According to r2SCAN+rVV10 shifted to the HSE06 gap, Ag₂TeSeS₂ (space group Cc) has a n(0) of 3.03, an electronic dielectric constant of 9.20, a real refractive index (589 nm) of 3.91, a Δn(λ → ∞) of 0.218, a birefringence Δn at 589 nm of 0.504 and a lowest photon energy with direct absorption coefficient α_dir ≥ 1 μm⁻¹ of 2.05 eV.
According to r2SCAN shifted to the HSE06 gap, AlMnLi₂S₄ (space group P2/m) has a n(0) of 3.42, an electronic dielectric constant of 11.7, a real refractive index (589 nm) of 2.56, a Δn(λ → ∞) of 1.284, a birefringence Δn at 589 nm of 0.767 and a lowest photon energy with direct absorption coefficient α_dir ≥ 1 μm⁻¹ of 0.98 eV.
According to r2SCAN shifted to the HSE06 gap, LiBH2 (space group Cm) has a n(0) of 1.88, an electronic dielectric constant of 3.54, a real refractive index (589 nm) of 1.92, a Δn(λ → ∞) of 0.030, a birefringence Δn at 589 nm of 0.035 and an Abbe number Vd of 31.
According to r2SCAN shifted to the HSE06 gap, Cs2Ti(IO3)6 (space group R-3) has a n(0) of 1.99, an electronic dielectric constant of 3.95, a real refractive index (589 nm) of 2.05, a Δn(λ → ∞) of 0.062, a birefringence Δn at 589 nm of 0.059 and an Abbe number Vd of 22.